Compound & Case & Method & Remark & Δd_7,8/d$_{bulk}$ (cation layers counted from the positive-polarization face) [%] \\
\hline
free-standing (011) slab of polar orthorhombic (Pca21) Hf$_{0.5}$Zr$_{0.5}$O$_2$ with 8 cation layers & polar axis c, Hf and Zr in alternate planes, with 1 × (O replaced by NH) on each face per 37 Å² cell, faces named by its polarization as cut & r2SCAN+rVV10 & not checked against measurements; the film left that phase as it relaxed, and what it became depends on the search & -34.0 \\